Q: What does LAK + Landauer transport give for Ni at the Σ = 5 (310)[001] symmetric tilt grain boundary in bcc Mo (substituting for Mo, 3.19 solute atoms per nm²) (remark: the same calculation in r2SCAN missed its lab check on pure metals' clean boundaries; the solute changed the boundary's structure)?
A: The change in specific resistance relative to the clean grain boundary is 0.182 fΩ m², the AR is 0.885 fΩ m², the R̄ is 51.2 % and the areal Landauer conductance is 0.5782 ×10¹⁵ S/m².

Q: What does r²SCAN + Landauer transport give for Zn at the (11-22)[1-100] symmetric tilt grain boundary in hcp Ru (substituting for Ru, 4.23 solute atoms per nm²) (remark: this method missed its lab check on pure metals' clean boundaries; may not be converged)?
A: The change in specific resistance relative to the clean grain boundary is 0.235 fΩ m², the AR is 0.627 fΩ m², the R̄ is 51.3 % and the areal Landauer conductance is 0.8181 ×10¹⁵ S/m².

Q: What does PBEsol + Landauer transport give for Mn at the Σ5 (310)[001] symmetric tilt grain boundary of Cu (fcc) (substituting for Cu, 1.24 solute atoms per nm²) (remark: the same calculation in r2SCAN missed its lab check on pure metals' clean boundaries; the functionals differ widely on the added resistance; what a magnetic solute adds depends strongly on the functional; may not be converged)?
A: The change in specific resistance relative to the clean grain boundary is 0.029 fΩ m², the AR is 0.181 fΩ m², the R̄ is 17.2 % and the areal Landauer conductance is 0.9503 ×10¹⁵ S/m².